{"formula": "Ga2Pt9Y", "sg": "P4/mmm, #123", "case": "neutral missing platinum atom (VPt) (site 4 of 4), 24-atom supercell, referenced to the pure elements", "xc": "LDA", "remark": "doubtful: it includes the strain energy of another functional's geometry", "energy of formation [eV]": 1.57}
{"formula": "BiSnAg", "sg": "R-3m, #166", "case": "(11-20) surface plane, film thickness 9.0 Å", "xc": "PBEsol", "specific surface energy [J m-2]": 0.54}